Computed values

## MgO (magnesium oxide), complex formed by Al substituting for Mg and Ti substituting for Mg
DFT (r2SCAN) results
trap level Et − Ev (3+/2+): 2.16 eV
trap level Et − Ev (2+/+): 3.82 eV
trap level Et − Ev (+/0): 5.52 eV

## GaF3 (R-3c), Ge on Ga's site
r2SCAN with HSE06 band edges results
trap level Et − Ev (+/-): 6.43 eV
trap depth Ec − Et (+/-): 1.32 eV